Calculated properties

Calculations on the (110) facet of monoclinic AgYS2 (space group C2/m, #12) (11.5 Å slab) with HISS+SOC yield a calculated E_gap of 3.70 eV.
With r2SCAN+D3(BJ), we obtain for monoclinic ScSb3Se4TeS (space group Pm, #6) a formation energy from the elements of -0.67 eV per atom.
With HSE, we obtain for the (100) surface of In3P2As (space group Pmn21) (6.3 Å film) a mean nearest-neighbour (NN) spacing of 2.549 Å, a vertical distance between the film's topmost and bottommost nuclei of 4.831 Å and a minimum interatomic distance of 2.514 Å.
Calculations on the (110) facet of tetragonal Pt2Co (space group I4/mmm, #139) (7.6 Å slab) with PBEsol+DMFT yield a largest screened d-shell local moment in the paramagnetic phase of 1.841 μB and a largest equal-time local magnetic moment of any d shell of 2.008 μB.
Calculations on Co substituting for Zn in ilmenite-type ZnSiO3 (space group R-3) (1 in 8) with DD-RSH-CAM yield a calculated largest eigenvalue gap in the neighborhood of the Fermi level of 7.816 eV, a calculated energy gap between occupied and unoccupied states of 7.816 eV, a cell spin magnetic moment of 3 μB and a maximum site-projected spin moment of 2.814 μB.
With EV93, we obtain for the (010) surface of La3NiSi3 (space group Imm2) (10.8 Å film) an electronic DOS in a window of about ±0.2 eV centered on the Fermi energy of 1.008 states/eV per atom.
With GGA-PBEsol, we obtain for Au-site Zr in hexagonal Au2Nb (space group P6/mmm, #191) (8.33% Zr-doped) an electronic DOS in a window of about ±0.4 eV centered on the Fermi energy of 0.628 states/eV per atom.
Calculations on KSeO4 (space group P-1) with GGA-PBEsol yield a cell volume per atom of 17.5 Å³ per atom.